Formula  Symmetry  System  Theory  Remark  Result
yttrium gallium aluminum silicide Y2GaAl4Si  Amm2  biaxially strained by +1.5% in the (001) plane  OFR2  -  density of states within about 0.2 eV of the Fermi level 0.243 states/eV per atom
sodium iridium fluoride Na2IrF6  P-31m  -  HSE06  -  net magnetic moment 0.11 μB/atom
anatase-type ZrO2  I41/amd  -  r²SCAN  -  energy relative to the Pbcn structure 6.59 meV/atom
beryllium manganese oxide BeMnO2  I-42d  -  HSE06  not the ground state  density 4.146 g/cm³; mean distance to the nearest neighbour 1.767 Å; lattice constant a 4.437 Å; lattice constant c 7.808 Å; mean distance from the Mn site to its 4 nearest neighbours 2.067 Å
strontium copper zirconium selenide Sr2Cu2ZrSe5  C2/m  -  PBEsol  -  calculated band gap 0.00 eV
Mg2CrN3  C2/c  -  r²SCAN  -  density 3.590 g/cm³; mean distance to the nearest neighbour 1.880 Å; lattice constant a 9.241 Å; lattice constant b 5.907 Å; lattice constant c 5.475 Å; β of the conventional cell 118.0 °
lead lanthanum bismuth oxide Pb2LaBiO6  C2/m  -  SevenNet-0 (machine-learned potential)  -  bulk modulus 99 GPa
ordered Cd0.25Mg0.75S  I-42m  -  HSE06  -  calculated smallest direct gap 3.827 eV
titanium cobalt palladium germanide Ti3CoPd2Ge3  Amm2  biaxially strained by +1% in the (001) plane  PET-OMat-S (machine-learned potential)  -  volume 15.3 Å³/atom
Co-Au-Ni compound CoAu2Ni2  I4mm  using the CoPd2Ni2 cell parameters  PBEsol  -  mean distance to the nearest neighbour 2.505 Å; mean distance from the Au site to its 12 nearest neighbours 2.624 Å
Ga3 In1 N1 Sb3  P3m1  -  SevenNet-0 (machine-learned potential)  without LO-TO splitting  highest zone-center phonon frequency 535 cm-1
cesium potassium titanium fluoride Cs2KTiF6  Fm-3m  biaxially strained by -2.25% in the (111) plane  optB86b-vdW+SOC  -  largest spin moment on one atom 0.905 μB; largest orbital moment on one atom, in size 0.089 μB
TiRu6Al5  Cmmm  -  PBEsol  -  formation energy -0.66 eV/atom
MnFe3  Pmma  -  r²SCAN  doubtful  volume 12.6 Å³/atom
NaInAsH  P63mc  -  PET-MAD-S 1.6 (machine-learned potential)  -  formation energy -0.37 eV/atom
Mg-Pt-Zn-In compound Mg2Pt2ZnIn  P-4m2  at p = 8 GPa  MACE-MPA-0 (machine-learned potential)  -  volume 18.7 Å³/atom